Computed values

Calculations on Pt$_3$Nb in Pmmn (+0.5% biaxial strain in the (001) plane) with r2SCAN yield a density of states within about 0.2 eV of the Fermi level of 0.559 states/eV per atom, an energy relative to the unstrained cell of 1.039 meV/atom and a mean in-plane stress, positive in tension of 2.191 GPa.
With optPBE-vdW, we obtain for AlPt$_2$ in Pnma (+2.4% biaxial strain in the (010) plane, other dimensions held) a density of states within about 0.4 eV of the Fermi level of 0.378 states/eV per atom.
Calculations on FeCoAs in P4/nmm with PBEsol yield a net moment of 0.68 μB per atom.
Calculations on Al$_2$SrBaF$_{10}$ in C2 with r2SCAN yield an energy of formation of -4.01 eV per atom.
Calculations on GaIn$_2$BAs$_4$ in I-42m with r2SCAN (remark: doubtful: the gap is so narrow that the bands may be inverted) yield a mean electron mass of 0.03 electron masses.
With LAK, we obtain for Mg3Ag2P2S in P4/mmm (at 4 GPa) a density of states within about 0.2 eV of the Fermi level of 0.340 states/eV per atom.
Calculations on Sn$_2$Co$_2$Cu in Pmma (+1.6% biaxial strain in the (100) plane) with PBEsol yield a longest distance from Sn to its first shell of neighbours of 2.809 Å and a strain normal to the (100) plane of -1.024 %.
Calculations on AlCr$_2$YO$_6$ in R3 (R3 order with 100% unlike pairs) with TM yield a largest spin moment on one atom of 2.797 μB.
Calculations on NiCoSi$_2$ in P2$_1$ (+1.8% shear strain between [010] and [001]) with PET-OMat-S (machine-learned potential) yield an energy relative to the unstrained cell of 1.056 meV/atom and a shear stress of 1.615 GPa.
With HSE06, we obtain for SnCd$_2$O$_3$ in P-3m1 (remark: doubtful: it includes the strain energy of another functional's geometry) an energy of formation of -0.89 eV per atom.
Calculations on Cu3CS4 in I-42m (+1% uniaxial strain along [001]) with HSE06 yield a computed band gap of 0.00 eV.
With HISS, we obtain for cubic double perovskite NbAlSr$_2$O$_6$ (+1.5% biaxial strain in the (111) plane) a volume of 11.9 Å³ per atom.
With TM, we obtain for NiMnAu$_4$Ge$_2$S$_8$ in Amm2 a density of states within about 0.4 eV of the Fermi level of 0.376 states/eV per atom, a spin polarisation near the Fermi level of 8.45 % and a largest spin moment on one atom of 4.119 μB.
With r2SCAN, we obtain for BeCd$_5$S$_3$Te$_3$ in Cm (-1.2% biaxial strain in the (001) plane) a hole mass (harmonic mean over directions) of 0.342 m_e, an energy relative to the unstrained cell of 1.877 meV/atom and a mean in-plane stress, positive in tension of -0.823 GPa.
Calculations on chalcopyrite CdSnP2 in I-42d (+3% biaxial strain in the (001) plane) with HSE06 yield a computed band gap of 0.95 eV. When unstrained CdSnP2 (chalcopyrite, I-42d) is measured, the band gap is 1.17 eV (direct, lowest interband transition A).
Calculations on Ni$_3$Co$_6$WTi$_2$ in R3m with vdW-DF3-opt1 yield a density of states within about 0.4 eV of the Fermi level of 0.999 states/eV per atom.
Calculations on K2LiAg3V2O8 in P-4 (+2% biaxial strain in the (001) plane) with PBEsol yield a mean electron mass of 0.93 electron masses.
With HSE06, we obtain for Hf$_2$PbSrO$_6$ in Imm2 a computed band gap of 4.66 eV.
Calculations on InB$_6$Sb$_7$ in R3 with LDA yield a computed smallest direct gap of 1.624 eV.
Calculations on Ta$_4$N$_5$ in I4/m (-2% biaxial strain in the (100) plane) with r2SCAN yield a volume of 10.9 Å³ per atom.
With r2SCAN+rVV10, we obtain for C$_6$H$_8$B$_2$Se$_4$ in P-1 (remark: doubtful: it includes the strain energy of another functional's geometry) an energy of formation of -0.04 eV per atom.
Calculations on ordered Cd$_{0.625}$Hg$_{0.375}$S in P3m1 (P3m1 order with 25% unlike pairs) with BEEF-vdW yield a volume of 27.1 Å³ per atom.
Calculations on Ti$_2$RuO$_6$ in P312 with TPSS yield a density of states within about 0.2 eV of the Fermi level of 0.321 states/eV per atom, a spin polarisation near the Fermi level of -87.17 % and a largest spin moment on one atom of 1.281 μB.
Calculations on C16F8I2 in P21/c (at 6 GPa) with r2SCAN+D3(BJ) yield a computed smallest direct gap of 2.054 eV.